{"formula": "La2O3(0001) (hexagonal phase, clean surface)", "case": "C atom (in C2H3O2; bonded to 3 H and C) of reacted acetic acid (split into C2H3O2 (on La) and H (on O)), surface coverage 0.83 nm⁻²", "xc": "HSE06 ΔSCF on r²SCAN+rVV10 geometries", "remark": "its lab check passed, but had no case like this; other products may be lower; a little less sure, as it converged slowly", "binding energy Eb of the carbon 1s level with respect to the vacuum level of the surface without adsorbates (calibrated to one measured line) [eV]": 290.24}
{"formula": "4H-SiC(000-1) with a full monolayer of hydrogen atop the surface carbon atoms", "case": "surface C atom (bonded to H and 3 Si; level with the surface's top heavy atom; one of 12 alike)", "xc": "PBEsol ΔSCF on r²SCAN+rVV10 geometries", "vacuum-referenced C 1s core-level binding energy calibrated against one experimental peak [eV]": 286.70, "ΔBE(C 1s) vs. the substrate peak [eV]": 0.56}